Calculated properties

Crystal  Space group  System  Functional  Density of states within about 0.2 eV of the Fermi energy [states/eV per atom]
HfZrNbS6  Cm, No. 8  2D sheet, 1 layer thick  PBE  0.348